Relaxed structures from a DFT study of interstitial Zr at the Frank partial of interstitial type in Si (Fd-3m)

They can include metastable forms and reference structures, such as a clean host or a free molecule. Learned potentials proposed many of the starting structures, and made any amorphous part.

The defect in the dipole's cell (Si624Zr, charge -2), relaxed in r2SCAN:
625
Lattice="20.0514 -20.3168 -0.0005 20.2121 20.3168 -0.0013 0 0 15.3992" pbc="T T T"
Si 25.343 -12.406 0.011
Si 25.365 -10.066 0.041
Si 18.637 -9.755 0.016
Si 14.102 -9.143 0.006
Si 20.891 -9.008 0.029
Si 14.137 -6.753 0.04
Si 23.306 5.943 0.036
Si 18.81 9.018 0.029
Si 21.057 9.776 0.007
Si 14.333 10.033 0.047
Si 14.354 12.374 0.016
Si 27.65 -9.55 0.08
Si 27.664 -7.176 0.084
Si 20.932 -6.654 0.061
Si 29.958 -6.718 0.054
Si 23.216 -5.962 0.073
Si 16.37 -5.891 0.058
Si 29.967 -4.382 0.083
Si 23.283 -3.578 0.102
Si 16.39 -3.515 0.104
Si 25.586 -2.855 0.115
Si 11.813 -2.8 0.114
Si 18.664 -2.738 0.105
Si 20.917 0.385 0.124
Si 21.002 2.757 0.091
Si 27.739 3.12 0.109
Si 16.448 3.599 0.119
Si 23.262 3.565 0.072
Si 16.499 5.972 0.083
Si 9.775 6.548 0.118
Si 18.775 6.668 0.061
Si 12.046 7.112 0.101
Si 12.052 9.484 0.08
Si 18.67 -0.367 0.151
Si 25.389 -0.418 0.195
Si 14.165 2.885 0.152
Si 9.751 4.155 0.167
Si 14.179 0.47 0.265
Si 11.92 -0.294 0.418
Si 27.342 0.823 0.704
Si 8.302 -1.336 1.476
Si 6.015 -1.136 1.605
Zr 29.196 -0.702 1.62
Si 31.274 1.296 1.64
Si 5.948 1.124 1.66
Si 33.581 1.103 1.716
Si 22.088 18.352 1.744
Si 19.729 -19.147 1.772
Si 6.409 -4.763 1.843
Si 8.526 -3.63 1.843
Si 35.831 -1.957 1.787
Si 33.704 -1.157 1.758
Si 3.838 1.954 1.751
Si 37.79 1.978 1.765
Si 22.144 16.011 1.841
Si 19.94 19.159 1.771
Si 24.104 -16.063 1.874
Si 17.533 -15.994 1.856
Si 19.731 -15.203 1.867
Si 26.433 -13.259 1.936
Si 13.038 -13.203 1.881
Si 19.733 -12.87 1.902
Si 15.229 -12.227 1.898
Si 21.972 -12.146 1.917
Si 15.253 -9.864 1.928
Si 10.804 -9.538 1.894
Si 17.487 -9.015 1.943
Si 10.875 -7.171 1.887
Si 33.348 -4.769 1.911
Si 35.636 -4.265 1.882
Si 31.117 3.643 1.864
Si 6.35 4.735 1.896
Si 33.256 4.775 1.858
Si 26.636 6.264 1.933
Si 28.813 7.278 1.888
Si 22.205 9.046 1.937
Si 28.895 9.634 1.889
Si 24.431 9.912 1.919
Si 17.722 12.146 1.918
Si 24.45 12.265 1.887
Si 19.955 12.883 1.897
Si 13.268 13.222 1.944
Si 26.641 13.228 1.867
Si 19.95 15.215 1.862
Si 28.742 -10.46 2.01
Si 22.004 -9.81 1.951
Si 24.282 -9.188 1.967
Si 31.024 -7.564 2.01
Si 24.322 -6.823 1.991
Si 17.519 -6.653 1.978
Si 26.604 -6.206 2.006
Si 12.985 -6.006 1.969
Si 19.784 -5.883 1.989
Si 26.699 -3.796 2.016
Si 12.983 -3.579 2.03
Si 19.825 -3.521 2.024
Si 29.037 -3.352 2.002
Si 22.112 -2.784 2.027
Si 15.239 -2.729 2.038
Si 17.59 2.797 2.047
Si 24.397 2.805 2.004
Si 19.87 3.534 2.024
Si 26.56 3.918 1.976
Si 19.915 5.897 1.989
Si 13.112 6.186 2.031
Si 22.171 6.685 1.97
Si 15.392 6.813 2.007
Si 8.688 7.481 2.027
Si 15.422 9.174 1.975
Si 17.696 9.811 1.952
Si 10.969 10.39 2.01
Si 22.008 -0.409 2.054
Si 17.566 0.423 2.103
Si 24.208 0.398 2.061
Si 10.787 3.149 2.127
Si 13.069 3.785 2.068
Si 15.307 -0.339 2.164
Si 10.878 0.716 2.421
Si 27.389 0.883 3.207
Si 8.826 -0.065 3.339
Si 5.036 -1.927 3.551
Si 7.147 1.594 3.58
Si 34.626 1.935 3.621
Si 20.745 -18.343 3.699
Si 32.576 -1.634 3.717
Si 2.881 -1.157 3.659
Si 36.847 -1.148 3.7
Si 30.941 0.075 3.689
Si 2.833 1.155 3.674
Si 36.787 1.168 3.68
Si 18.934 18.353 3.701
Si 20.811 -16 3.786
Si 23.03 -15.264 3.801
Si 16.433 -15.224 3.784
Si 23.064 -12.951 3.838
Si 16.403 -12.898 3.818
Si 18.622 -12.094 3.83
Si 11.949 -10.202 3.821
Si 7.598 -7.69 3.803
Si 9.725 -6.526 3.806
Si 5.202 -4.215 3.76
Si 9.75 -4.142 3.792
Si 32.265 -3.928 3.844
Si 27.766 3.151 3.827
Si 7.435 3.878 3.817
Si 29.928 4.245 3.794
Si 34.471 4.231 3.774
Si 29.969 6.616 3.805
Si 32.098 7.756 3.807
Si 27.749 10.269 3.824
Si 21.069 12.117 3.826
Si 16.63 12.945 3.841
Si 23.282 12.929 3.811
Si 23.242 15.25 3.772
Si 16.66 15.26 3.807
Si 18.872 16.009 3.784
Si 25.346 -12.399 3.86
Si 25.37 -10.057 3.89
Si 18.641 -9.75 3.865
Si 27.656 -9.533 3.928
Si 14.105 -9.141 3.856
Si 20.896 -9.002 3.878
Si 27.67 -7.151 3.932
Si 14.139 -6.751 3.89
Si 20.94 -6.646 3.909
Si 23.227 -5.952 3.916
Si 16.374 -5.889 3.908
Si 23.304 -3.564 3.941
Si 25.615 -2.831 3.93
Si 25.462 -0.378 3.906
Si 23.279 3.561 3.942
Si 23.315 5.939 3.904
Si 16.5 5.972 3.935
Si 18.777 6.668 3.914
Si 25.525 6.863 3.907
Si 18.811 9.018 3.88
Si 25.577 9.234 3.867
Si 12.051 9.487 3.935
Si 21.058 9.776 3.862
Si 14.333 10.033 3.899
Si 14.355 12.374 3.869
Si 29.955 -6.641 3.96
Si 29.963 -4.273 3.98
Si 16.396 -3.512 3.954
Si 11.813 -2.802 3.966
Si 18.673 -2.736 3.955
Si 18.701 -0.365 4.025
Si 20.964 0.383 4.013
Si 21.018 2.756 3.955
Si 14.166 2.885 4.002
Si 16.45 3.599 3.972
Si 9.75 4.155 4.017
Si 9.774 6.549 3.968
Si 12.045 7.114 3.953
Si 14.178 0.47 4.118
Si 28.783 -0.723 4.194
Si 11.919 -0.294 4.27
Si 8.297 -1.335 5.326
Si 6.009 -1.135 5.454
Si 5.943 1.125 5.51
Si 31.504 1.422 5.525
Si 19.731 -19.143 5.622
Si 35.893 -1.968 5.64
Si 33.797 -1.129 5.615
Si 33.763 1.138 5.579
Si 3.832 1.955 5.6
Si 37.794 1.982 5.617
Si 22.086 18.356 5.595
Si 19.938 19.162 5.624
Si 24.102 -16.062 5.723
Si 17.532 -15.99 5.706
Si 19.731 -15.201 5.715
Si 13.053 -13.182 5.732
Si 15.24 -12.214 5.748
Si 10.803 -9.553 5.749
Si 10.875 -7.182 5.74
Si 6.407 -4.761 5.696
Si 35.646 -4.266 5.735
Si 8.524 -3.628 5.694
Si 31.15 3.708 5.71
Si 6.349 4.736 5.745
Si 33.278 4.808 5.708
Si 28.818 7.234 5.75
Si 28.895 9.603 5.748
Si 24.447 12.271 5.747
Si 19.955 12.885 5.747
Si 26.639 13.231 5.723
Si 19.952 15.216 5.711
Si 22.144 16.015 5.69
Si 26.433 -13.257 5.785
Si 19.735 -12.869 5.752
Si 21.973 -12.144 5.766
Si 15.26 -9.855 5.778
Si 22.006 -9.808 5.8
Si 24.284 -9.184 5.816
Si 17.493 -9.008 5.793
Si 24.32 -6.819 5.841
Si 17.526 -6.646 5.827
Si 12.985 -6.011 5.82
Si 19.793 -5.875 5.837
Si 33.355 -4.767 5.766
Si 19.917 5.896 5.842
Si 26.7 6.081 5.815
Si 22.174 6.682 5.829
Si 22.205 9.045 5.793
Si 15.422 9.173 5.824
Si 17.695 9.811 5.802
Si 24.427 9.92 5.788
Si 17.723 12.146 5.768
Si 13.273 13.225 5.797
Si 28.742 -10.454 5.859
Si 31.027 -7.556 5.875
Si 26.602 -6.201 5.856
Si 26.652 -3.784 5.885
Si 12.984 -3.582 5.879
Si 19.84 -3.511 5.869
Si 22.136 -2.782 5.871
Si 15.241 -2.731 5.887
Si 22.172 -0.405 5.91
Si 24.454 0.379 5.925
Si 17.594 2.796 5.899
Si 24.455 2.773 5.86
Si 19.877 3.532 5.879
Si 26.689 3.656 5.867
Si 13.068 3.783 5.917
Si 13.112 6.183 5.879
Si 15.391 6.813 5.856
Si 8.688 7.485 5.876
Si 10.969 10.395 5.865
Si 28.969 -3.324 6.013
Si 15.309 -0.341 6.015
Si 17.568 0.422 5.956
Si 10.786 3.148 5.976
Si 10.874 0.715 6.271
Si 29.005 -0.965 6.501
Si 8.821 -0.064 7.188
Si 30.963 0.046 7.326
Si 5.032 -1.923 7.402
Si 7.141 1.595 7.429
Si 32.614 -1.619 7.534
Si 2.876 -1.154 7.512
Si 2.829 1.158 7.527
Si 34.695 1.95 7.515
Si 20.74 -18.342 7.555
Si 20.808 -15.999 7.637
Si 16.437 -15.218 7.637
Si 5.199 -4.211 7.61
Si 9.75 -4.146 7.641
Si 36.862 -1.147 7.569
Si 36.836 1.169 7.559
Si 34.477 4.242 7.632
Si 23.239 15.258 7.623
Si 18.878 16.01 7.634
Si 18.945 18.353 7.563
Si 23.029 -15.264 7.651
Si 23.064 -12.951 7.689
Si 16.406 -12.895 7.671
Si 25.346 -12.398 7.71
Si 18.624 -12.094 7.681
Si 11.948 -10.217 7.675
Si 25.37 -10.056 7.741
Si 18.639 -9.752 7.715
Si 14.103 -9.146 7.707
Si 20.892 -9.009 7.729
Si 7.6 -7.699 7.652
Si 14.14 -6.754 7.74
Si 9.725 -6.53 7.655
Si 32.275 -3.909 7.689
Si 7.433 3.878 7.666
Si 29.931 4.18 7.664
Si 29.966 6.568 7.667
Si 25.556 6.8 7.742
Si 32.093 7.737 7.662
Si 18.809 9.019 7.729
Si 25.592 9.192 7.705
Si 21.054 9.779 7.711
Si 14.333 10.031 7.748
Si 27.75 10.256 7.674
Si 21.067 12.119 7.676
Si 14.358 12.372 7.719
Si 16.633 12.943 7.692
Si 23.276 12.94 7.662
Si 16.668 15.257 7.659
Si 27.657 -9.532 7.779
Si 27.667 -7.149 7.786
Si 20.929 -6.657 7.76
Si 29.955 -6.651 7.83
Si 23.212 -5.974 7.772
Si 16.375 -5.889 7.757
Si 23.261 -3.596 7.803
Si 16.4 -3.512 7.801
Si 25.551 -2.896 7.823
Si 11.812 -2.804 7.814
Si 18.68 -2.736 7.801
Si 21.016 0.375 7.838
Si 21.039 2.748 7.799
Si 27.886 2.812 7.78
Si 14.165 2.882 7.849
Si 23.31 3.535 7.791
Si 16.448 3.598 7.819
Si 23.329 5.916 7.75
Si 16.498 5.971 7.783
Si 9.773 6.548 7.816
Si 18.774 6.669 7.762
Si 12.045 7.107 7.799
Si 12.053 9.477 7.78
Si 29.978 -4.28 7.903
Si 25.541 -0.472 7.904
Si 18.733 -0.366 7.857
Si 9.748 4.155 7.865
Si 14.175 0.468 7.964
Si 11.916 -0.296 8.118
Si 27.799 0.274 8.128
Si 8.296 -1.336 9.174
Si 6.009 -1.134 9.304
Si 31.409 1.338 9.289
Si 5.939 1.126 9.361
Si 33.691 1.133 9.396
Si 19.743 -19.143 9.491
Si 6.407 -4.761 9.543
Si 8.524 -3.629 9.542
Si 35.874 -1.963 9.497
Si 33.771 -1.13 9.468
Si 3.827 1.954 9.454
Si 37.811 1.984 9.497
Si 22.142 16.021 9.542
Si 22.087 18.36 9.453
Si 19.939 19.163 9.488
Si 24.101 -16.063 9.573
Si 17.532 -15.989 9.56
Si 19.731 -15.201 9.568
Si 26.431 -13.259 9.635
Si 13.048 -13.199 9.585
Si 19.735 -12.869 9.603
Si 15.234 -12.222 9.599
Si 21.973 -12.146 9.617
Si 15.256 -9.861 9.629
Si 10.801 -9.557 9.598
Si 17.489 -9.014 9.644
Si 10.877 -7.186 9.589
Si 33.363 -4.766 9.606
Si 35.651 -4.266 9.582
Si 31.155 3.645 9.567
Si 6.347 4.734 9.595
Si 33.27 4.788 9.568
Si 28.816 7.217 9.6
Si 22.205 9.04 9.634
Si 28.897 9.59 9.596
Si 24.43 9.911 9.614
Si 17.724 12.146 9.618
Si 24.449 12.265 9.583
Si 19.953 12.887 9.597
Si 13.273 13.224 9.643
Si 26.639 13.23 9.567
Si 19.953 15.218 9.563
Si 28.742 -10.459 9.708
Si 22.004 -9.81 9.651
Si 24.283 -9.189 9.669
Si 31.034 -7.586 9.72
Si 24.315 -6.825 9.696
Si 17.521 -6.651 9.678
Si 26.6 -6.216 9.717
Si 12.985 -6.011 9.668
Si 19.785 -5.883 9.69
Si 26.637 -3.806 9.749
Si 12.986 -3.583 9.727
Si 19.825 -3.519 9.725
Si 22.114 -2.795 9.734
Si 15.242 -2.731 9.734
Si 24.461 2.738 9.719
Si 17.595 2.795 9.742
Si 19.877 3.529 9.717
Si 26.72 3.576 9.72
Si 19.917 5.893 9.685
Si 26.716 6.027 9.661
Si 13.112 6.177 9.725
Si 22.175 6.677 9.666
Si 15.389 6.811 9.704
Si 8.687 7.481 9.725
Si 15.422 9.171 9.673
Si 17.694 9.811 9.65
Si 10.974 10.373 9.709
Si 28.924 -3.197 9.826
Si 22.136 -0.418 9.778
Si 24.404 0.342 9.815
Si 17.577 0.42 9.787
Si 10.784 3.147 9.824
Si 13.067 3.78 9.763
Si 15.313 -0.341 9.854
Si 10.872 0.715 10.117
Si 28.792 -0.746 10.217
Si 8.822 -0.064 11.035
Si 30.839 0.038 11.121
Si 5.037 -1.923 11.254
Si 7.144 1.594 11.277
Si 34.625 1.931 11.349
Si 20.745 -18.342 11.421
Si 32.521 -1.618 11.353
Si 2.882 -1.155 11.367
Si 36.841 -1.148 11.425
Si 2.833 1.156 11.387
Si 36.785 1.167 11.405
Si 18.929 18.353 11.42
Si 20.81 -15.999 11.489
Si 23.029 -15.265 11.502
Si 16.431 -15.226 11.491
Si 23.063 -12.952 11.54
Si 16.4 -12.901 11.521
Si 18.619 -12.099 11.532
Si 11.947 -10.219 11.524
Si 7.601 -7.698 11.496
Si 9.725 -6.528 11.501
Si 5.2 -4.211 11.458
Si 9.751 -4.145 11.487
Si 32.268 -3.919 11.519
Si 7.433 3.877 11.516
Si 29.916 4.161 11.508
Si 34.47 4.229 11.488
Si 29.967 6.554 11.514
Si 32.088 7.734 11.51
Si 25.587 9.202 11.533
Si 27.748 10.259 11.514
Si 21.067 12.119 11.522
Si 16.634 12.943 11.542
Si 23.275 12.941 11.499
Si 16.667 15.257 11.509
Si 23.239 15.258 11.468
Si 18.876 16.009 11.486
Si 25.346 -12.401 11.561
Si 25.369 -10.06 11.592
Si 18.635 -9.757 11.566
Si 27.657 -9.542 11.63
Si 14.1 -9.147 11.556
Si 20.888 -9.014 11.579
Si 27.665 -7.164 11.638
Si 14.138 -6.756 11.59
Si 20.923 -6.663 11.612
Si 29.947 -6.647 11.628
Si 23.205 -5.981 11.626
Si 16.371 -5.892 11.607
Si 21.021 2.749 11.643
Si 23.289 3.539 11.624
Si 23.32 5.92 11.59
Si 16.497 5.971 11.63
Si 18.772 6.668 11.606
Si 25.543 6.815 11.555
Si 12.048 7.096 11.647
Si 18.808 9.019 11.576
Si 12.058 9.461 11.624
Si 21.053 9.779 11.553
Si 14.335 10.028 11.595
Si 14.36 12.369 11.565
Si 29.968 -4.271 11.674
Si 23.252 -3.605 11.661
Si 16.392 -3.514 11.653
Si 25.54 -2.907 11.689
Si 11.813 -2.802 11.662
Si 18.668 -2.739 11.654
Si 18.702 -0.369 11.705
Si 20.968 0.377 11.683
Si 27.865 2.789 11.692
Si 14.164 2.883 11.697
Si 16.447 3.598 11.664
Si 9.748 4.153 11.715
Si 9.773 6.545 11.666
Si 25.493 -0.486 11.794
Si 14.175 0.469 11.806
Si 11.918 -0.295 11.962
Si 27.745 0.222 12.131
Si 8.303 -1.334 13.024
Si 31.319 1.335 13.104
Si 6.016 -1.135 13.155
Si 5.95 1.125 13.212
Si 33.613 1.126 13.243
Si 19.716 -19.145 13.34
Si 35.816 -1.959 13.339
Si 33.694 -1.138 13.296
Si 3.841 1.955 13.305
Si 37.773 1.978 13.343
Si 22.087 18.354 13.302
Si 19.939 19.16 13.335
Si 24.103 -16.063 13.424
Si 17.531 -15.994 13.41
Si 19.73 -15.204 13.418
Si 13.043 -13.2 13.434
Si 15.23 -12.224 13.449
Si 10.8 -9.551 13.443
Si 10.876 -7.181 13.436
Si 6.409 -4.759 13.39
Si 33.355 -4.773 13.446
Si 35.64 -4.267 13.427
Si 8.526 -3.627 13.39
Si 31.129 3.652 13.423
Si 6.349 4.733 13.445
Si 33.259 4.783 13.419
Si 28.814 7.232 13.437
Si 28.896 9.601 13.438
Si 24.421 9.929 13.443
Si 24.446 12.277 13.421
Si 19.955 12.884 13.447
Si 26.639 13.234 13.411
Si 19.951 15.215 13.414
Si 22.143 16.013 13.393
Si 26.432 -13.261 13.485
Si 19.732 -12.871 13.453
Si 21.971 -12.147 13.467
Si 15.254 -9.863 13.478
Si 22.004 -9.811 13.501
Si 24.283 -9.189 13.519
Si 17.487 -9.016 13.494
Si 31.032 -7.597 13.527
Si 24.32 -6.824 13.546
Si 17.518 -6.653 13.529
Si 12.983 -6.01 13.517
Si 19.781 -5.884 13.541
Si 26.639 3.697 13.515
Si 19.91 5.898 13.531
Si 26.682 6.106 13.486
Si 22.165 6.685 13.506
Si 22.201 9.047 13.478
Si 15.423 9.173 13.524
Si 17.696 9.81 13.501
Si 10.974 10.366 13.54
Si 17.724 12.145 13.469
Si 13.27 13.217 13.484
Si 28.742 -10.465 13.558
Si 26.606 -6.214 13.565
Si 26.68 -3.802 13.59
Si 12.983 -3.582 13.577
Si 19.818 -3.521 13.576
Si 29.002 -3.261 13.614
Si 22.105 -2.792 13.586
Si 15.237 -2.731 13.585
Si 22.072 -0.415 13.62
Si 17.552 0.423 13.634
Si 24.309 0.368 13.639
Si 17.585 2.797 13.59
Si 24.418 2.766 13.56
Si 19.865 3.535 13.562
Si 13.069 3.782 13.616
Si 13.113 6.181 13.58
Si 15.391 6.812 13.555
Si 8.687 7.477 13.576
Si 15.298 -0.34 13.703
Si 10.787 3.147 13.675
Si 10.879 0.714 13.968
Si 28.726 -0.942 14.232
Si 8.829 -0.066 14.887
Si 30.834 -0.002 14.937
Si 5.041 -1.927 15.102
Si 7.152 1.594 15.13
Si 32.511 -1.663 15.234
Si 2.887 -1.158 15.212
Si 2.836 1.155 15.227
Si 34.564 1.921 15.201
Si 20.749 -18.343 15.255
Si 20.811 -16.001 15.337
Si 16.429 -15.23 15.338
Si 7.599 -7.688 15.342
Si 9.725 -6.523 15.349
Si 5.203 -4.216 15.308
Si 9.751 -4.141 15.338
Si 36.821 -1.151 15.258
Si 36.741 1.165 15.254
Si 34.467 4.223 15.333
Si 23.243 15.249 15.32
Si 18.869 16.009 15.334
Si 18.915 18.354 15.258
Si 23.029 -15.267 15.352
Si 23.061 -12.955 15.389
Si 16.398 -12.903 15.37
Si 18.618 -12.098 15.381
Si 11.948 -10.206 15.371
Si 32.254 -3.965 15.37
Si 7.436 3.878 15.367
Si 29.91 4.222 15.36
Si 29.967 6.6 15.364
Si 25.509 6.885 15.382
Si 32.093 7.751 15.358
Si 25.57 9.249 15.368
Si 27.747 10.273 15.357
Si 21.069 12.117 15.374
Si 16.63 12.945 15.391
Si 23.282 12.929 15.354
Si 16.658 15.26 15.357
